Compound & Space group & Case & Functional & Remark & ⁹¹Zr Fermi contact term A$_{iso}$ [MHz] \\
\hline
monoclinic ZrO2 & P21/c & Ga on Zr's site next to a vacancy of O, charge +2, spin 1/2, on the O site with 3 Zr at a mean 2.09 Å, about C1 symmetry, nucleus: Zr with 7 O at 2.04 to 2.28 Å, 4.7 Å from the atom with the most spin & PBEsol on HSE06 geometries & the isotropic part is numerically unsure by about 3 MHz; the isotropic part lacks core polarization & -2.66 \\
HfZrO4 & Pc & Al on Hf's site next to La on Hf's site, polar orthorhombic phase, Hf and Zr in alternate (001) planes, charge -1, spin 1/2, about C1 symmetry, nucleus: Zr with 7 O at 2.06 to 2.29 Å, 3.55 Å from the atom with the most spin & DD-PBE0 on HSE06 geometries & this charge is never the stable one; the isotropic part is numerically unsure by about 3 MHz; the isotropic part lacks core polarization & 3.72 \\